Computed values

We ran DFT-r2SCAN on EuGa14SiAs16 in I-42m, no. 121 (remark: the magnetic order is undecided) and found that its maximum magnetic moment on an individual atom is 6.73 μB, its μ_0M_s is 0.11 T and its energy by which FM order is favored over the best competing order is 0.0 meV per magnetic atom.